Computed values

According to PBEsol, the niobium gallium carbide (11$\bar{2}$0) surface (space group R$\bar{3}$m) (6.2 Å thin film) has a work function Φ of 3.69 eV.
According to HSE06, the CaMnFeSi$_2$ (100) surface (space group I$\bar{4}$m2) (7.7 Å thin film) has a work function Φ of 3.84 eV.